First-principles data

With LAK on r2SCAN geometries, we obtain for AlN (P63mc) at a doping level of 1.3×10²¹ cm⁻³ (2.78% substitution of N by Se) (neutral dopants repeated periodically, r2SCAN lattice constants of the undoped host, site symmetry m (Cs), SOC neglected) (remark: not checked against measurements) a calculated average position of the spin-majority impurity-derived gap band with respect to the valence band top of 3.89 eV, a calculated minimum energy E_min of the impurity-derived majority-spin gap states (vs. VBM) of 3.75 eV, a calculated majority-spin in-gap impurity band maximum above the valence band edge of 3.96 eV, an in-gap impurity band filling (majority spin) of 100 %, a Se contribution to the majority-spin impurity band in the band gap of 0.0 % and a percentage of the dopant-induced majority-spin band in the gap residing on the atoms next to selenium of 22 %. With r2SCAN, we obtain for MgZnO2 (Pmc21) with Mo on 3.12% of the Mg sites (6.6×10²⁰ cm⁻³) (ordered alloy, periodic array of neutral dopants, at the undoped r2SCAN lattice, site symmetry 1, no spin-orbit coupling) (remark: not checked against measurements; another form is close in energy, and other methods may prefer it) a calculated average position of the spin-majority impurity-derived gap band with respect to the valence band top of 1.67 eV, a calculated minimum energy E_min of the impurity-derived majority-spin gap states (vs. VBM) of 1.56 eV, a calculated majority-spin in-gap impurity band maximum above the valence band edge of 1.79 eV, an in-gap impurity band filling (majority spin) of 100 %, a Mo contribution to the majority-spin impurity band in the band gap of 76 % and a percentage of the dopant-induced majority-spin band in the gap residing on the atoms next to molybdenum of 16 %. With r2SCAN, we obtain for cubic SrTiO3 (Pm-3m) with Ce on 6.25% of the Sr sites (1.0×10²¹ cm⁻³) (periodic array of neutral dopants, at the undoped r2SCAN lattice, no spin-orbit coupling) (remark: not checked against measurements; forms that distort the whole host were lower) a calculated average position of the spin-majority impurity-derived gap band with respect to the valence band top of 1.87 eV, a calculated minimum energy E_min of the impurity-derived majority-spin gap states (vs. VBM) of 1.85 eV, a calculated majority-spin in-gap impurity band maximum above the valence band edge of 1.88 eV, an in-gap impurity band filling (majority spin) of 100 %, a Ce contribution to the majority-spin impurity band in the band gap of 95 % and a percentage of the dopant-induced majority-spin band in the gap residing on the atoms next to cerium of 1 %. With r2SCAN on r2SCAN+rVV10 geometries, we obtain for 2H-MoTe2 (P63/mmc) with Br on 6.25% of the Te sites (1.6×10²¹ cm⁻³) (bulk layered crystal, periodic array of neutral dopants, at the undoped r2SCAN+rVV10 lattice, site symmetry m, no spin-orbit coupling) (remark: not checked against measurements; another form is close in energy, and other methods may prefer it; its carriers are neither clearly free nor bound) a calculated average position of the spin-majority impurity-derived gap band with respect to the valence band top of 0.55 eV, a calculated minimum energy E_min of the impurity-derived majority-spin gap states (vs. VBM) of 0.29 eV, a calculated majority-spin in-gap impurity band maximum above the valence band edge of 0.74 eV, an in-gap impurity band filling (majority spin) of 98 %, a Br contribution to the majority-spin impurity band in the band gap of 3 % and a percentage of the dopant-induced majority-spin band in the gap residing on the atoms next to bromine of 72 %. With TASK on r2SCAN geometries, we obtain for cubic BN (F-43m) with Cd at 1.56% of the B positions and a dopant density of 1.3 × 10²¹ /cm³ (non-SOC calculation, ordered array of neutral impurities, host at its undoped r2SCAN lattice constants) (remark: not checked against measurements; the valence band edge is ill-defined) a calculated average position of the spin-majority impurity-derived gap band with respect to the valence band top of 0.40 eV, a calculated minimum energy E_min of the impurity-derived majority-spin gap states (vs. VBM) of 0.29 eV, a calculated majority-spin in-gap impurity band maximum above the valence band edge of 0.52 eV, an in-gap impurity band filling (majority spin) of 100 %, a Cd contribution to the majority-spin impurity band in the band gap of 18 % and a percentage of the dopant-induced majority-spin band in the gap residing on the atoms next to cadmium of 39 %. Calculations on Ti-doped α-Ga2O3 (space group R-3c), 1.56% Ti on the Ga sublattice, 6.5×10²⁰ cm⁻³ (q = 0 dopants in a periodic supercell, undoped-host r2SCAN lattice parameters, 1 site symmetry, scalar-relativistic) with LAK on r2SCAN geometries (remark: not checked against measurements; another form is close in energy, and other methods may prefer it) yield a calculated average position of the spin-majority impurity-derived gap band with respect to the valence band top of 3.83 eV, a calculated minimum energy E_min of the impurity-derived majority-spin gap states (vs. VBM) of 3.82 eV, a calculated majority-spin in-gap impurity band maximum above the valence band edge of 3.83 eV, an in-gap impurity band filling (majority spin) of 100 %, a Ti contribution to the majority-spin impurity band in the band gap of 88 % and a percentage of the dopant-induced majority-spin band in the gap residing on the atoms next to titanium of 6 %. With LAK on r2SCAN+rVV10 geometries, we obtain for iron-doped 2H-MoS2 (P63/mmc) at a doping level of 7.7×10²⁰ atoms/cm³ (4.17% Mo-site substitution) (layered bulk, q = 0 dopants in a periodic supercell, cell fixed at the host r2SCAN+rVV10 lattice, dopant site mm2, spin-orbit coupling not included) (remark: not checked against measurements; another form is close in energy, and other methods may prefer it) a calculated average position of the spin-majority impurity-derived gap band with respect to the valence band top of 0.57 eV, a calculated minimum energy E_min of the impurity-derived majority-spin gap states (vs. VBM) of 0.34 eV, a calculated majority-spin in-gap impurity band maximum above the valence band edge of 0.80 eV, an in-gap impurity band filling (majority spin) of 0.0 %, a Fe contribution to the majority-spin impurity band in the band gap of 34 % and a percentage of the dopant-induced majority-spin band in the gap residing on the atoms next to iron of 33 %. Calculations on heavily carbon-doped AlAs (F-43m, 1.4×10²¹ dopant atoms/cm³ on 6.25% of the aluminum sites) (non-SOC calculation, ordered array of neutral impurities, host at its undoped r2SCAN lattice constants) with r2SCAN (remark: not checked against measurements) yield a calculated average position of the spin-majority impurity-derived gap band with respect to the valence band top of 1.18 eV, a calculated minimum energy E_min of the impurity-derived majority-spin gap states (vs. VBM) of 0.85 eV, a calculated majority-spin in-gap impurity band maximum above the valence band edge of 1.30 eV, an in-gap impurity band filling (majority spin) of 85 %, a C contribution to the majority-spin impurity band in the band gap of 23 % and a percentage of the dopant-induced majority-spin band in the gap residing on the atoms next to carbon of 42 %.